Formula; System; Functional; Remark; E_seg of Be from mid-film, negative = favorable [eV per Be]
unsupported 6-cation-layer (100) slab cleaved from ferroelectric o-HfO2 (Pca21); polar c axis, 1×2 surface cell (51 Å²), unpassivated, 1 Be_Hf + 1 V_O per cell, Be in the subsurface (second) cation layer; LDA on r²SCAN+rVV10 geometries; "the same calculation in r2SCAN+rVV10 missed its lab check; the doped film is only metastable with the dopants in the middle; includes a rearrangement of a face with the dopants in the middle"; -0.793